First-principles data

Si₂H₆ bound to hydroxylated monoclinic HfO₂(001), areal density of bridging OH 7.6/nm², associative (non-dissociative) adsorption at 0.95 nm⁻²
functional: r2SCAN+rVV10
closest bonding distance of adsorbate H to surface Hf: 2.50 angstrom
largest adsorption-induced change in Si-H bond length: 0.016 angstrom
largest change in Si-Si bond length on adsorption: 0.002 angstrom